Simulation summary

Crystal	Case	Functional	Remark	Quadrupole coupling constant C_Q of ¹¹⁵In [MHz]
amorphous InGaZnO4	In atom (bonded to 5 O; to 6 O without the defect; 2.27 Å from the defect) at an O vacancy (charge 0; the missing O was bonded to 3 In and 1 Zn; nearest metals Zn at 1.6 Å, In at 2.0 Å, In at 2.3 Å, In at 2.5 Å and Zn at 3.0 Å)	LAK on r2SCAN geometries	such values missed their lab check, which had only other elements; a learned potential made the glass	-235